Simulation summary

Formula & Space group & Case & Method & Remark & Result \\
\hline
4H-SiC & P63mc, #186 & V_C-S_C associate, on the hexagonal site of C and the quasi-cubic site of C, net spin 0 μB at charge +2 and 1 μB at charge +1 & hybrid DFT (HSE06) & such values missed their lab check & E_rel (q = +2, from the q = +1 geometry) 0.67 eV; Huang–Rhys factor S for relaxation in charge state +2 from the geometry of charge state +1 23; effective vibrational quantum ħΩ at charge +2 along the generalized coordinate Q between charge states +2 and +1 26 meV; E_rel (q = +1, from the q = +2 geometry) 0.77 eV; Huang–Rhys factor S for relaxation in charge state +1 from the geometry of charge state +2 22; effective vibrational quantum ħΩ at charge +1 along the generalized coordinate Q between charge states +2 and +1 32 meV \\
ordered Hf0.5Zr0.5O2 & Pc, #7 & O_i, net spin 0 μB at charge 0 and 1 μB at charge -1 & DFT (r2SCAN) & a lower electronic state was found; one charge is never the lowest (negative U); from an extrapolated curve; such values missed their lab check & E_rel (q = -1, from the q = 0 geometry) 3.54 eV; Huang–Rhys factor S for relaxation in charge state -1 from the geometry of charge state 0 86 \\
zinc-blende Si0.5Ge0.5 & - & Cu_i, an ordered alloy, net spin 0 μB at charge +1 and 1 μB at charge 0 & DD-r2SCAN & such values missed their lab check & E_rel (q = +1, from the q = 0 geometry) 0.02 eV; Huang–Rhys factor S for relaxation in charge state +1 from the geometry of charge state 0 0.62; effective vibrational quantum ħΩ at charge +1 along the generalized coordinate Q between charge states +1 and 0 29 meV; E_rel (q = 0, from the q = +1 geometry) 0.02 eV; Huang–Rhys factor S for relaxation in charge state 0 from the geometry of charge state +1 0.61; effective vibrational quantum ħΩ at charge 0 along the generalized coordinate Q between charge states +1 and 0 28 meV \\
m-ZrO2 & - & As_Zr, net spin 1 μB at charge 0 and 0 μB at charge -1 & HISS & one charge is never the lowest (negative U); such values missed their lab check & E_rel (q = 0, from the q = -1 geometry) 1.11 eV; Huang–Rhys factor S for relaxation in charge state 0 from the geometry of charge state -1 26; effective vibrational quantum ħΩ at charge 0 along the generalized coordinate Q between charge states 0 and -1 36 meV; E_rel (q = -1, from the q = 0 geometry) 1.56 eV; Huang–Rhys factor S for relaxation in charge state -1 from the geometry of charge state 0 38; effective vibrational quantum ħΩ at charge -1 along the generalized coordinate Q between charge states 0 and -1 37 meV \\
β-Si3N4 & P63/m & vacancy of Si next to interstitial H, net spin 0 μB at charge -1 and 1 μB at charge -2, in a metastable form at charge -1 & hybrid DFT (HSE06) & a lower electronic state was found; one charge is never the lowest (negative U); such values missed their lab check & E_rel (q = -1, from the q = -2 geometry) 0.39 eV; Huang–Rhys factor S for relaxation in charge state -1 from the geometry of charge state -2 4.9; effective vibrational quantum ħΩ at charge -1 along the generalized coordinate Q between charge states -1 and -2 55 meV; E_rel (q = -2, from the q = -1 geometry) 0.43 eV; Huang–Rhys factor S for relaxation in charge state -2 from the geometry of charge state -1 5.0; effective vibrational quantum ħΩ at charge -2 along the generalized coordinate Q between charge states -1 and -2 65 meV \\
cubic BAs & F-43m & Ni on B's site, net spin 2 μB at charge -1 and 1 μB at charge -2 & DFT (r2SCAN) & such values missed their lab check & E_rel (q = -1, from the q = -2 geometry) 0.15 eV; Huang–Rhys factor S for relaxation in charge state -1 from the geometry of charge state -2 7.1; effective vibrational quantum ħΩ at charge -1 along the generalized coordinate Q between charge states -1 and -2 20 meV; E_rel (q = -2, from the q = -1 geometry) 0.13 eV; Huang–Rhys factor S for relaxation in charge state -2 from the geometry of charge state -1 6.4; effective vibrational quantum ħΩ at charge -2 along the generalized coordinate Q between charge states -1 and -2 20 meV \\
w-AlN & - & C_Al, net spin 0 μB at charge +1 and 1 μB at charge 0 & DD-r2SCAN & from an extrapolated curve; such values missed their lab check & E_rel (q = 0, from the q = +1 geometry) 2.89 eV \\
diamond cubic Si & Fd-3m, #227 & O_i-Pt_Si associate, net spin 1 μB at charge +1 and 0 μB at charge 0 & DFT (r2SCAN) & one charge would lose its carrier to a band; such values missed their lab check & E_rel (q = +1, from the q = 0 geometry) 0.07 eV; Huang–Rhys factor S for relaxation in charge state +1 from the geometry of charge state 0 4.3; effective vibrational quantum ħΩ at charge +1 along the generalized coordinate Q between charge states +1 and 0 17 meV; E_rel (q = 0, from the q = +1 geometry) 0.10 eV; Huang–Rhys factor S for relaxation in charge state 0 from the geometry of charge state +1 5.0; effective vibrational quantum ħΩ at charge 0 along the generalized coordinate Q between charge states +1 and 0 19 meV \\